First-principles data

Q: What does r²SCAN+rVV10 give for PdAg2Cs3Cl9 (P-3m1)?
A: The mean Bader charge (Cs) is 0.87 e, the mean Bader charge (Ag) is 0.77 e, the mean Bader charge (Pd) is 0.90 e and the mean Bader charge (Cl) is -0.56 e.

Q: What does DFT-r2SCAN give for orthorhombic perovskite PbBaO3?
A: The mean Bader charge (Ba) is 1.60 e, the mean Bader charge (Pb) is 2.12 e and the mean Bader charge (O) is -1.24 e.

Q: What does DFT-r2SCAN give for AlZnTm (P63/mmc)?
A: The mean Bader charge (Tm) is 1.44 e, the mean Bader charge (Zn) is -1.55 e and the mean Bader charge (Al) is 0.11 e.

Q: What does DFT-r2SCAN give for Ta2YN4 (Cmcm)?
A: The mean Bader charge (Y) is 2.03 e, the mean Bader charge (Ta) is 2.47 e and the mean Bader charge (N) is -1.74 e.